Q: What does HSE06-D3(BJ)//r2SCAN+rVV10 give for a neutral Te atom on Si's site in otherwise bare Si(001)-2×1 surface with a full top layer of As atoms (2.36 nm² surface cell) (remark: r2SCAN+rVV10 missed its lab check; its electronic state is in doubt)?
A: The layer-9-to-layer-4 segregation energy, beneath-dimer-row position, negative values favour segregation is 0.08 eV.